DFT results

With r²SCAN, we obtain for a (101̄1)-oriented 1:2 ordered perovskite barium cobalt niobate surface a surface energy of 1.11 J/m2. Calculations on monoclinic titanium tritelluride (P2₁/m) with r2SCAN+D4 yield a net moment of 0.00 μB/atom. With GGA-PBEsol, we obtain for rhombohedral InBiTe₂ (R3m) a net moment of 0.00 μB/atom. Calculations on α-bismuth orthotantalate with r²SCAN yield a depth of the self-trapped electron's level of 1.53 eV, an electron self-trapping energy of 0.37 eV and a depth of the level of an electron self-trapped on Ta of 0.00 eV. With HSEsol, we obtain for monoclinic Mg₄Cu₈Ge₄SbTe₁₅ (Cm) a net moment of 0.00 μB/atom. Calculations on a (001)-oriented orthorhombic CuNd₃Ge₂ surface (Pnma) with r²SCAN yield a surface energy of 1.00 J/m2. With r2SCAN+rVV10, we obtain for orthorhombic Pd₂Se₃ (Pmmn) a net moment of 0.00 μB/atom. With r²SCAN, we obtain for the point defect Heᵢ in AlHf₂N MAX phase a binding energy of one added He atom of -2.55 eV, a volume that one added He atom takes up of 5.8 Å³ and a change of the cell's net moment with one He atom added of 0.00 μB. Calculations on orthorhombic BaNa₂Si₄ (Ima2) with r²SCAN yield a flatness of the equilibrium shape of 1.17. Calculations on a (100)-oriented tetragonal Ti₄N₅ surface (I4/m) with GGA-PBEsol yield a work function of 4.32 eV. Calculations on the point defect Na_Zn in ilmenite-type zinc metatitanate with the study of a defect (r2SCAN, against HSE06's band edges) yield a defect's formation energy in mid-gap, under the growth that favours it of 0.26 eV. Calculations on cubic Ir₄ThLu (F4̄3m) with r²SCAN yield a bulk modulus of 221 GPa. With HSE, we obtain for monoclinic BaS₄O₁₃ (C2/c) a computed least direct gap of 7.05 eV. With r²SCAN, we obtain for Sc6GaSi2 (Immm) a surface energy of the lowest termination of the easiest face of 1.31 J/m². With r²SCAN, we obtain for tetragonal Pd₂CeGe₂ (I4/mmm) a volume of 19.1 Å³/atom. Calculations on a (001)-oriented orthorhombic AgFe₄ surface (Fmmm) with r²SCAN yield a work function of 3.68 eV. Calculations on a (211)-oriented orthorhombic NdSbSe surface (Pnma) with r²SCAN yield a surface energy of 0.61 J/m2. With r2SCAN+U, we obtain for a (110)-oriented monoclinic nickel metasilicate surface (C2/c) (remark: with the H2O split) an adsorption energy of H2O on a metal or metalloid ion of -1.64 eV and an adsorption energy of CO on a metal or metalloid ion less that of H2O of 1.01 eV. With HSE06 with spin-orbit coupling, we obtain for hexagonal Ga₂CuAgO₄ (P6̄m2) a computed band gap of 1.63 eV. Calculations on rhombohedral bismuth iron oxide with r2SCAN+U+rVV10 yield a density of 8.42 g/cm³ and an energy above competing phases of -6 meV/atom. When BiFeO3 (R3c) is measured, the density is 8.37 g/cm³. With r²SCAN, we obtain for Sr8PbY3Cu8Nb4O32 (Immm) a shear modulus of 75 GPa and a Young's modulus of 190 GPa. With r2SCAN+rVV10, we obtain for CdZnTe2 (I-42d) a shear modulus of 19 GPa and a Young's modulus of 49 GPa. Calculations on monoclinic MoNb₂Ti₃ (P2₁/m) with r²SCAN yield an energy of formation of -0.03 eV/atom. With r²SCAN, we obtain for HfCl (R-3m) a net moment of 0.00 μB/atom.